crystal & space group & functional & remark & energy of mixing from Fe2Co3Ni3 and Fe2Co3Pd3 in the C2/m structure [meV/atom] \\
\hline
Fe2Co3NiPd2 & P-1, No. 2 & MACE-MPA-0 (machine-learned potential) & doubtful: the cells may differ in a second way, such as a distortion that only some of them made, so their differences needn't come from the stated change & 20.97 \\